crystal  symmetry  theory  remark  result
Mn7F18  P-1  r²SCAN+U  -  single-crystal elastic constant C45 2.1 GPa; single-crystal elastic constant C46 -2.8 GPa; single-crystal elastic constant C56 2.7 GPa
Ba3IrO6  C2/m  r2SCAN  elastically unstable  single-crystal elastic constant C44 39.8 GPa; single-crystal elastic constant C55 46.8 GPa; single-crystal elastic constant C66 5.2 GPa; single-crystal elastic constant C15 13.3 GPa; single-crystal elastic constant C25 -16.3 GPa; single-crystal elastic constant C35 -16.7 GPa
Ti3NiIr2Ga2Al  Amm2  r2SCAN  -  single-crystal elastic constant C11 279 GPa; single-crystal elastic constant C12 117 GPa; single-crystal elastic constant C13 125 GPa; single-crystal elastic constant C22 326 GPa; single-crystal elastic constant C23 138 GPa; single-crystal elastic constant C33 323 GPa
CaBiBS4  C2/m  r²SCAN+rVV10  elastically unstable  single-crystal elastic constant C44 0.6 GPa; single-crystal elastic constant C55 18.5 GPa; single-crystal elastic constant C66 2.7 GPa; single-crystal elastic constant C15 -8.9 GPa; single-crystal elastic constant C25 -1.0 GPa; single-crystal elastic constant C35 11.5 GPa
Sc3Ru2Si4  C2/m  r2SCAN  -  single-crystal elastic constant C44 69.5 GPa; single-crystal elastic constant C55 77.8 GPa; single-crystal elastic constant C66 96.2 GPa; single-crystal elastic constant C15 -3.6 GPa; single-crystal elastic constant C25 -13.1 GPa; single-crystal elastic constant C35 -40.1 GPa
Y3Mg3Rh2Ag  P-62m  r2SCAN  -  single-crystal elastic constant C11 106 GPa; single-crystal elastic constant C12 59.1 GPa; single-crystal elastic constant C13 65.1 GPa; single-crystal elastic constant C33 104 GPa; single-crystal elastic constant C44 35.6 GPa
Ag2Zn2F7  P-1  r2SCAN  -  single-crystal elastic constant C44 23.2 GPa; single-crystal elastic constant C55 17.5 GPa; single-crystal elastic constant C66 20.5 GPa; single-crystal elastic constant C14 4.3 GPa; single-crystal elastic constant C15 7.2 GPa; single-crystal elastic constant C16 -17.3 GPa
WB2  R-3m  r2SCAN  -  single-crystal elastic constant C11 580 GPa; single-crystal elastic constant C12 176 GPa; single-crystal elastic constant C13 122 GPa; single-crystal elastic constant C33 943 GPa; single-crystal elastic constant C44 298 GPa; single-crystal elastic constant C14 60.1 GPa
CoAuF5  C2/c  r²SCAN+U  elastically unstable  single-crystal elastic constant C11 94.1 GPa; single-crystal elastic constant C12 -8.7 GPa; single-crystal elastic constant C13 21.3 GPa; single-crystal elastic constant C22 99.2 GPa; single-crystal elastic constant C23 -7.0 GPa; single-crystal elastic constant C33 104 GPa
C10H7BrClNO  P-1  r²SCAN+rVV10  -  single-crystal elastic constant C24 0.7 GPa; single-crystal elastic constant C25 -3.3 GPa; single-crystal elastic constant C26 -0.2 GPa; single-crystal elastic constant C34 -4.8 GPa; single-crystal elastic constant C35 7.1 GPa; single-crystal elastic constant C36 0.6 GPa
Y3CoBi  P2_1/m  r²SCAN+rVV10  -  single-crystal elastic constant C46 -0.7 GPa
Ag3NbO4  C2/c  r2SCAN  -  single-crystal elastic constant C46 4.4 GPa
Ca2MgNi3Ge4  P-4m2  r2SCAN  -  single-crystal elastic constant C11 149 GPa; single-crystal elastic constant C12 45.2 GPa; single-crystal elastic constant C13 72.3 GPa; single-crystal elastic constant C33 144 GPa; single-crystal elastic constant C44 49.1 GPa; single-crystal elastic constant C66 33.0 GPa
Mg2NiTa2O8  C2/c  r²SCAN+U  -  single-crystal elastic constant C44 87.6 GPa; single-crystal elastic constant C55 66.3 GPa; single-crystal elastic constant C66 63.0 GPa; single-crystal elastic constant C15 16.5 GPa; single-crystal elastic constant C25 6.2 GPa; single-crystal elastic constant C35 27.7 GPa
Au4Sn3Bi  Cmmm  r2SCAN  -  single-crystal elastic constant C11 99.3 GPa; single-crystal elastic constant C12 44.1 GPa; single-crystal elastic constant C13 98.5 GPa; single-crystal elastic constant C22 158 GPa; single-crystal elastic constant C23 41.3 GPa; single-crystal elastic constant C33 105 GPa
Ba2FeScO5  P2_1/m  r²SCAN+U  -  single-crystal elastic constant C46 -5.6 GPa
CsGd2Ag3Se5  Cmcm  r²SCAN+rVV10  -  single-crystal elastic constant C44 23.6 GPa; single-crystal elastic constant C55 22.5 GPa; single-crystal elastic constant C66 17.0 GPa
LaY2Ni  Pnma  r2SCAN  -  single-crystal elastic constant C44 17.8 GPa; single-crystal elastic constant C55 20.6 GPa; single-crystal elastic constant C66 23.3 GPa
Li2AuGa  F-43m  r2SCAN  -  single-crystal elastic constant C11 86.3 GPa; single-crystal elastic constant C12 60.9 GPa; single-crystal elastic constant C44 58.7 GPa
Zn2CrSbO6  P2_1/m  r²SCAN+U  -  single-crystal elastic constant C11 334 GPa; single-crystal elastic constant C12 118 GPa; single-crystal elastic constant C13 147 GPa; single-crystal elastic constant C22 343 GPa; single-crystal elastic constant C23 125 GPa; single-crystal elastic constant C33 364 GPa
ScTi2N  Cmmm  r2SCAN  -  single-crystal elastic constant C11 212 GPa; single-crystal elastic constant C12 86.9 GPa; single-crystal elastic constant C13 63.8 GPa; single-crystal elastic constant C22 258 GPa; single-crystal elastic constant C23 39.1 GPa; single-crystal elastic constant C33 282 GPa
La2MoO4(SeO3)2  P-1  r2SCAN  -  single-crystal elastic constant C45 4.6 GPa; single-crystal elastic constant C46 1.9 GPa; single-crystal elastic constant C56 6.3 GPa
Rb3V2Br9  P6_3/mmc  r²SCAN+U+rVV10  -  single-crystal elastic constant C11 32.7 GPa; single-crystal elastic constant C12 13.5 GPa; single-crystal elastic constant C13 7.4 GPa; single-crystal elastic constant C33 34.4 GPa; single-crystal elastic constant C44 2.9 GPa
PtTeBr2  P-1  r²SCAN+rVV10  -  single-crystal elastic constant C45 0.1 GPa; single-crystal elastic constant C46 6.6 GPa; single-crystal elastic constant C56 -4.5 GPa